crystal  symmetry  system  functional  remark  result
GeCr2VSe6  R3  -  BEEF-vdW  doubtful: it includes the strain energy of another functional's geometry  formation energy from the elements -0.40 eV atom⁻¹
SrPtIn  P31m  -  r²SCAN  -  lattice parameter a 7.669 Å; lattice parameter c 4.318 Å
Zr3TiVGe3  P-31m  As substituting for Ge, 1 in 12  r2SCAN+SOC  doubtful: it includes the strain energy of another functional's geometry  substitution energy E_sub -0.58 eV
Au3Zn7Cu  Cm  -  r²SCAN  -  average distance from Cu to its 12 nearest neighbors 2.710 Å; average distance from Zn to its 12 nearest neighbors 2.747 Å